Task: estimate the ωB97X-D3(BJ) result for the gas-phase silylation MoO2(acac)2 + SiHCl3 → MoO2(SiCl3)(acac) + Hacac (Hacac: acetylacetone (enol), acac: acetylacetonate).
Answer: H-O distance (new bond in the second product) 1.01 Å and H-O Mayer bond order (new bond in the second product) 0.86

Task: estimate the ωB97X-D3(BJ) result for the reactant complex of the gas-phase silylation MoO2(acac)2 + SiHCl3 → MoO2(SiCl3)(acac) + Hacac (singlet; Hacac: acetylacetone (enol), acac: acetylacetonate).
Answer: H-O distance (bond that the reaction forms) 2.61 Å and H-O Mayer bond order (bond that the reaction forms) 0.00